crystal  symmetry  system  theory  remark  result
Au2SnF8  P-1, #2  (1-11)-oriented surface, F-terminated, with F and AuF beneath  r2SCAN+rVV10  -  occupied surface-state energy relative to the VBM 0.40 eV; half the trace of the surface stress tensor (tensile positive) 1.3 N/m
Ag2 In2 S1 Se3  C2, No. 5  substitutional praseodymium on the silver site, growth conditions most conducive to defect formation  r2SCAN+rVV10 with HSE06 band edges  further charges may be stable  E_f(q = +2, E_F = E_VBM) 0.83 eV; E_f(q = +1, E_F = E_VBM) 1.94 eV; E_f(q = 0, E_F = E_VBM) 3.10 eV
SrSiS3  C2/m  (100) surface, ending in Sr over 2 S  r2SCAN meta-GGA  -  surface energy per unit area 0.28 J/m2
ZnSiAsP  I212121  Si vacancy  HSE06 hybrid DFT  further charges may be stable  (+1/+2) thermodynamic transition level above the valence band edge 0.31 eV; (+1/+2) thermodynamic transition level below the conduction band edge 1.50 eV; (0/+1) thermodynamic transition level above the valence band edge 0.49 eV; (0/+1) thermodynamic transition level below the conduction band edge 1.32 eV; (-2/0) thermodynamic transition level above the valence band edge 1.49 eV; (-2/0) thermodynamic transition level below the conduction band edge 0.32 eV